Simulation summary

Calculations on a lone cobalt atom on ruthenium (0001) carrying 25% of a monolayer of oxygen with r2SCAN+rVV10 (remark: functionals disagree on its spin; the slab's magnetism may be an artefact; the added element's arrangement is assumed) yield a shortest distance to an Ru atom at the transition state of the lowest-barrier hop of 2.41 Å, an adatom z coordinate at the saddle point of the easiest hop, with the clean surface's topmost atom at z = 0 of 0.88 Å, a q$_{Bader}$(TS), lowest-barrier hop of 0.37 e and a magnitude of the adatom's Hirshfeld magnetic moment (spin only) at the easiest hop's transition state of 2.18 μB.